Computed values

With r2SCAN+U, we obtain for orthorhombic TiCoFrOF₅ [Imma] a largest magnetic moment from the spin density integrated over an atomic sphere of 2.63 Bohr magnetons and an energy change from the most favourable altermagnetic order to the most favourable competing order of -0.4 meV per magnetic atom.

Calculations on tetragonal Rh₉MnSc₂ [P4/mmm] with r2SCAN yield a largest magnetic moment from the spin density integrated over an atomic sphere of 3.77 Bohr magnetons.

With r2SCAN+rVV10, we obtain for CrVSe5 [P21/m] a largest magnetic moment from the spin density integrated over an atomic sphere of 2.69 Bohr magnetons.

With r2SCAN+rVV10, we obtain for monoclinic Rb₂Mn₂C₁₂O₁₂·2H₂O [P2₁/c] a largest magnetic moment from the spin density integrated over an atomic sphere of 4.13 Bohr magnetons and an energy change from the most favourable altermagnetic order to the most favourable competing order of -2.1 meV per magnetic atom.